DFT results

[r2SCAN] SrLa2Pd4As4 in Pmmm: interband ε2 (0.5 eV) = 14, interband ε2 (0.75 eV) = 28, interband ε2 (1 eV) = 23, interband ε2 (1.25 eV) = 19, interband ε2 (1.5 eV) = 18, interband ε2 (2 eV) = 14
[r2SCAN] Sc₃GaN in Pm-3m: interband ε2 (3 eV) = 13, interband ε2 (5 eV) = 10